Computed values

According to DFT-r2SCAN, Zn3Bi2B7N7 (P3) has an E_f of -0.91 eV/atom.
According to DFT-r2SCAN, La31CaO32Se8S16 (Pmm2) has an E_f of -3.11 eV/atom.
At the DFT-r2SCAN level, Ni17Co16Lu15 (F-43m) shows an E_f of -0.31 eV/atom.
At the DFT-r2SCAN level, RbTiO2 (R-3m) shows an E_f of -2.49 eV/atom.